- pristine Ni(111), ordered monolayer of the carboxylic acid C7HF5O2 (R-COOH → RCOO* + ½ H2, R = pentafluorophenyl), coverage 3.85 molecules nm⁻², 2 per surface cell: optB88-vdW on rev-vdW-DF2 geometries (remark: not checked against measurements; uncertain by about 0.2 μB) change in the ferromagnetic slab's spin moment on coating 0.2 μB per molecule
- amorphous In-Ga-Zn oxide (In:Ga:Zn = 1:3:6), Zn atom (with a share of the trapped electrons; neighbours O at 1.97, 2.08 and 2.19 Å; nearest metal Ga at 2.56 Å; 1.3 Å from the defect) at an O vacancy (charge 0; the missing O was bonded to 1 Ga and 2 Zn; nearest metals Zn at 1.3 Å, Ga at 1.6 Å, Ga at 2.8 Å, Zn at 2.9 Å and Zn at 3.4 Å): r2SCAN (remark: a learned potential made the glass) gain of s electrons in the atom's sphere (relative to the same atom without the defect) 0.06
- alpha-quartz SiO₂, (B_{Si}–Ga_{Si}) defect complex, lowest formation energy configuration for each q: DD-r²SCAN (remark: the supercell may bias an open shell's anisotropy; not checked against measurements) lowest principal value of the elastic dipole (positive if it expands the crystal) (charge -1, Fermi level at the valence band top) -4.2 eV, middle principal value of the elastic dipole (positive if it expands the crystal) (charge -1, Fermi level at the valence band top) -0.9 eV, highest principal value of the elastic dipole (positive if it expands the crystal) (charge -1, Fermi level at the valence band top) 3.3 eV
- ZrHfO₄ in Cmmm, orthorhombic, Mgᵢ: DD-RSH-CAM (remark: this charge state isn't settled) distance from the Mg atom to its nearest neighbour, O (charge -2) 1.91 Å
- ferroelectric orthorhombic ZrO₂, Hf_{Zr}: HSE06 (remark: this charge state isn't settled) distance from the Hf atom to its nearest neighbour, O (charge +2) 2.00 Å, displacement of the Hf atom from the lattice site (charge +2) 0.30 Å
- amorphous In-Ga-Zn oxide (In:Ga:Zn = 5:1:6), hydroxyl's H at an O vacancy holding two H (charge +2): HSE06 on r²SCAN geometries (remark: such values missed their lab check, which had only other elements; a learned potential made the glass; some sites include a lasting rearrangement of the glass) size of the quadrupole coupling C_Q of ²H (mean over 7 sites) 0.201 MHz, size of the quadrupole coupling C_Q of ²H (lowest of 7 sites) 0.112 MHz, size of the quadrupole coupling C_Q of ²H (highest of 7 sites) 0.285 MHz, scatter (1σ) of the size of the quadrupole coupling C_Q of ²H (over 7 sites) 0.064 MHz
- a-In-Zn-O (cation ratio In:Zn = 5:1), O atom (bonded to 4 In; 2.50 Å from the defect) at an O vacancy (charge +2; the missing O was bonded to 4 In; nearest metals In at 2.0 Å, In at 2.5 Å, In at 2.9 Å, In at 3.0 Å and Zn at 3.2 Å): LAK on r²SCAN geometries (remark: such values missed their lab check; a learned potential made the glass; includes a lasting rearrangement of the glass) quadrupole coupling C_Q of ¹⁷O 1.60 MHz
- PdSi in Pnma, orthorhombic, free-standing 1.68 nm thick (100) film, slab of 24 atomic planes cleaved to leave Si 0.97 Å above the underlying Pd plane on each face, conduction along [010] at 300 K: PBEsol on rescaled r²SCAN geometries (remark: not checked against measurements) ballistic conductance per width 9.08 G₀/nm, ballistic conductance per cross-sectional area 0.422 ×10¹⁵ S/m², ratio to the bulk's ballistic conductance per area 0.846, ratio to the bulk's conductivity (at the same constant relaxation time) 0.543